Simulation summary

r2SCAN+rVV10 predicts that OsSe2Cl12 (Fdd2, #43) has a mean Bader charge on osmium atoms of 1.54 e, a mean Bader charge on selenium atoms of 1.30 e and a mean Bader charge on chlorine atoms of -0.35 e.

DFT-r2SCAN gives Th3Pd4 intermetallic (R-3, #148) a mean Bader charge on thorium atoms of 1.67 e and a mean Bader charge on palladium atoms of -1.25 e.

DFT-r2SCAN gives NiRhSi (nickel rhodium silicide) (P4/nmm, #129) a mean Bader charge on nickel atoms of -0.24 e, a mean Bader charge on rhodium atoms of -0.50 e and a mean Bader charge on silicon atoms of 0.75 e.

r2SCAN+rVV10 predicts that Ag3ReBr7 (silver rhenium bromide) (Cm, #8) has a mean Bader charge on silver atoms of 0.50 e, a mean Bader charge on rhenium atoms of 1.46 e and a mean Bader charge on bromine atoms of -0.42 e.

DFT-r2SCAN gives Rb2IrF6 (P-3m1) a mean Bader charge on rubidium atoms of 0.93 e, a mean Bader charge on iridium atoms of 2.14 e and a mean Bader charge on fluorine atoms of -0.67 e.

r2SCAN+rVV10 predicts that chromium selenide bromide (Pmmn, #59) has a mean Bader charge on chromium atoms of 1.33 e, a mean Bader charge on selenium atoms of -0.79 e and a mean Bader charge on bromine atoms of -0.54 e.

r2SCAN+rVV10 gives Cs4Au6S5 (cesium gold sulfide) (P31m, #157) a mean Bader charge on cesium atoms of 0.82 e, a mean Bader charge on gold atoms of -0.02 e and a mean Bader charge on sulfur atoms of -0.63 e.

DFT-r2SCAN predicts that FeCo7 intermetallic (Fmmm, #69) has a mean Bader charge on iron atoms of 0.27 e and a mean Bader charge on cobalt atoms of -0.04 e.

DFT-r2SCAN predicts that Ba2Pt2Ge (barium platinum germanide) (C2/c, #15) has a mean Bader charge on barium atoms of 1.21 e, a mean Bader charge on platinum atoms of -1.10 e and a mean Bader charge on germanium atoms of -0.22 e.

DFT-r2SCAN predicts that Cs2YCd3F12 (cesium yttrium cadmium fluoride) (R-3m, #166) has a mean Bader charge on cesium atoms of 0.96 e, a mean Bader charge on yttrium atoms of 2.38 e, a mean Bader charge on cadmium atoms of 1.58 e and a mean Bader charge on fluorine atoms of -0.75 e.

DFT-r2SCAN gives AgHfVO5 (silver hafnium vanadium oxide) (C2/c, #15) a mean Bader charge on silver atoms of 0.72 e, a mean Bader charge on hafnium atoms of 2.77 e, a mean Bader charge on vanadium atoms of 2.29 e and a mean Bader charge on oxygen atoms of -1.16 e.

r2SCAN+rVV10 predicts that BiSn5Se7 (Cmcm) has a mean Bader charge on bismuth atoms of 1.08 e, a mean Bader charge on tin atoms of 0.97 e and a mean Bader charge on selenium atoms of -0.85 e.

r2SCAN+rVV10 gives C36H30As2N2O4Pd (P-1, #2) a mean Bader charge on nitrogen atoms of 0.47 e, a mean Bader charge on hydrogen atoms of 0.07 e, a mean Bader charge on palladium atoms of 0.38 e, a mean Bader charge on carbon atoms of -0.09 e, a mean Bader charge on arsenic atoms of 1.04 e and a mean Bader charge on oxygen atoms of -0.55 e.

r2SCAN+rVV10 gives Cs2PdBi2 intermetallic (Cmcm, #63) a mean Bader charge on cesium atoms of 0.70 e, a mean Bader charge on palladium atoms of -0.51 e and a mean Bader charge on bismuth atoms of -0.44 e.

DFT-r2SCAN predicts that Au2In2Bi (Cmc21) has a mean Bader charge on gold atoms of -0.72 e, a mean Bader charge on indium atoms of 0.55 e and a mean Bader charge on bismuth atoms of 0.33 e.

r2SCAN+rVV10 gives Pb5AuCl12 (lead gold chloride) (C2/m, #12) a mean Bader charge on lead atoms of 1.33 e, a mean Bader charge on gold atoms of 0.73 e and a mean Bader charge on chlorine atoms of -0.62 e.

DFT-r2SCAN gives TiTa3 (P4/mmm) a mean Bader charge on titanium atoms of 0.98 e and a mean Bader charge on tantalum atoms of -0.33 e.

DFT-r2SCAN predicts that YIr2Si2 (yttrium iridium silicide) (P4/nmm, #129) has a mean Bader charge on yttrium atoms of 1.82 e, a mean Bader charge on iridium atoms of -2.04 e and a mean Bader charge on silicon atoms of 1.13 e.

DFT-r2SCAN gives La2MnAgC (lanthanum manganese silver carbide) (P4/mmm, #123) a mean Bader charge on lanthanum atoms of 1.44 e, a mean Bader charge on manganese atoms of 0.26 e, a mean Bader charge on silver atoms of -1.27 e and a mean Bader charge on carbon atoms of -1.87 e.

r2SCAN+U predicts that Mg30NiNbO32 (magnesium nickel niobium oxide) (P4/mmm, #123) has a mean Bader charge on magnesium atoms of 1.74 e, a mean Bader charge on nickel atoms of 1.25 e, a mean Bader charge on niobium atoms of 1.39 e and a mean Bader charge on oxygen atoms of -1.72 e.

DFT-r2SCAN gives Sr2Au7Zn intermetallic (P-4m2, #115) a mean Bader charge on strontium atoms of 1.48 e, a mean Bader charge on gold atoms of -0.49 e and a mean Bader charge on zinc atoms of 0.49 e.

DFT-r2SCAN predicts that strontium phosphate (P21/c, #14) has a mean Bader charge on strontium atoms of 1.68 e, a mean Bader charge on phosphorus atoms of 3.86 e and a mean Bader charge on oxygen atoms of -1.60 e.

DFT-r2SCAN gives YRh6Ge3Si (P-6m2, #187) a mean Bader charge on yttrium atoms of 1.80 e, a mean Bader charge on rhodium atoms of -0.54 e, a mean Bader charge on germanium atoms of 0.18 e and a mean Bader charge on silicon atoms of 0.91 e.

DFT-r2SCAN predicts that thulium formate (R3m, #160) has a mean Bader charge on thulium atoms of 2.34 e, a mean Bader charge on hydrogen atoms of 0.14 e, a mean Bader charge on carbon atoms of 1.67 e and a mean Bader charge on oxygen atoms of -1.29 e.